DFT results

## antiperovskite K3OI
r²SCAN+rVV10 results
centroid of the K-projected phonon DOS: 113 cm⁻¹
centroid of the O-projected phonon DOS: 253 cm⁻¹
centroid of the I-projected phonon DOS: 57 cm⁻¹

## BiInIrO6 (P-31c)
r2SCAN results
centroid of the Bi-projected phonon DOS: 81 cm⁻¹
centroid of the In-projected phonon DOS: 163 cm⁻¹
centroid of the Ir-projected phonon DOS: 193 cm⁻¹
centroid of the O-projected phonon DOS: 408 cm⁻¹

## CuHg2GaTe4 (I-42m)
r²SCAN+rVV10 results
centroid of the Cu-projected phonon DOS: 121 cm⁻¹
centroid of the Hg-projected phonon DOS: 62 cm⁻¹
centroid of the Ga-projected phonon DOS: 155 cm⁻¹
centroid of the Te-projected phonon DOS: 114 cm⁻¹

## NbAs (P-6m2)
r2SCAN results
centroid of the Nb-projected phonon DOS: 203 cm⁻¹
centroid of the As-projected phonon DOS: 207 cm⁻¹